Calculated properties

## YLiCs2F6 [Fm-3m, cubic], element: F
r2SCAN+rVV10 results
Vzz(F): 2.17 10²¹ V/m²
ηQ(F): 0.00